Computed values

Q: What does PBEsol give for A15 Ta₃Au (biaxially strained by -3% in the (110) plane)?
A: The density is 18.21 g/cm³, the mean distance to the nearest neighbour is 2.625 Å, the shortest distance from Au to its first shell of neighbours is 2.830 Å, the longest distance from Au to its first shell of neighbours is 2.929 Å and the strain normal to the (110) plane is 3.405 %.

Task: estimate the PBE result for SrPbSn2O6 (P4/mmm).
Answer: density 7.463 g/cm³, mean distance to the nearest neighbour 2.227 Å, lattice constant a 4.119 Å, lattice constant c 8.239 Å and mean distance from the Sn site to its 6 nearest neighbours 2.060 Å

Task: estimate the r2SCAN result for Nb₅SiC₆ (P31m, no. 157).
Answer: density 6.169 g/cm³, mean distance to the nearest neighbour 2.030 Å, lattice constant a 6.262 Å, lattice constant c 4.476 Å and mean distance from the Nb site to its 4 nearest neighbours 2.156 Å

Task: estimate the r2SCAN result for HfPtNi2Si4 (Pm).
Answer: density 8.697 g/cm³, mean distance to the nearest neighbour 2.354 Å, lattice constant a 5.058 Å, lattice constant b 3.508 Å, lattice constant c 6.701 Å and β of the conventional cell 104.4 °

Q: What does PBEsol give for Sc₃AlO₆ (scandium aluminum oxide) (Cm, no. 8)?
A: The density is 3.565 g/cm³, the mean distance to the nearest neighbour is 1.905 Å, the lattice constant a is 12.85 Å, the lattice constant b is 3.183 Å, the lattice constant c is 6.023 Å and the β of the conventional cell is 102.9 °.

Task: estimate the LDA result for Li₂NbSbO₆ (R3, no. 146) (77% unlike-species pairs, R3 ordering).
Answer: density 5.194 g/cm³, mean distance to the nearest neighbour 1.932 Å, lattice constant a 5.089 Å and lattice constant c 27.76 Å

Task: estimate the PBE result for zincblende zinc sulfide (-1.6% uniaxial deformation along [001]).
Answer: density 4.026 g/cm³, mean distance to the nearest neighbour 2.355 Å, shortest distance from S to its first shell of neighbours 2.355 Å, longest distance from S to its first shell of neighbours 2.355 Å and mean transverse strain 0.590 %
Experimentally, unstrained ZnS (F-43m) has a density of 4080 kg/m³, or 4.08 g/cm³ (polycrystal, standard CVD).

Task: estimate the PBEsol result for HfAuSiP (P4/nmm, no. 129).
Answer: density 10.94 g/cm³, mean distance to the nearest neighbour 2.647 Å, lattice constant a 3.682 Å, lattice constant c 9.735 Å and mean distance from the Au site to its 8 nearest neighbours 2.692 Å

Q: What does PBEsol give for Ga₂AlNAs₂ (I4̄m2, no. 119)?
A: The density is 4.965 g/cm³, the mean distance to the nearest neighbour is 2.247 Å, the lattice constant a is 3.745 Å, the lattice constant c is 15.75 Å and the mean distance from the N site to its 4 nearest neighbours is 2.097 Å.

Q: What does rVV10 give for Cd₅Ge₃O₈ (Cm, no. 8)?
A: The density is 5.443 g/cm³, the mean distance to the nearest neighbour is 2.015 Å, the lattice constant a is 6.196 Å, the lattice constant b is 6.146 Å, the lattice constant c is 14.55 Å and the β of the conventional cell is 90.83 °.

Q: What does PBE give for HfMoSe₄ (hafnium molybdenum selenide) (P4̄m2, no. 115)?
A: The density is 7.349 g/cm³, the mean distance to the nearest neighbour is 2.683 Å, the lattice constant a is 4.537 Å, the lattice constant c is 6.481 Å and the mean distance from the Mo site to its 4 nearest neighbours is 2.658 Å.

Q: What does r2SCAN give for ordered Al₀.₂₅Ga₀.₇₅Sb₀.₇₅As₀.₂₅ (Cm, no. 8)?
A: The density is 5.125 g/cm³, the mean distance to the nearest neighbour is 2.559 Å, the lattice constant a is 14.13 Å, the lattice constant b is 4.269 Å, the lattice constant c is 7.383 Å and the β of the conventional cell is 100.1 °.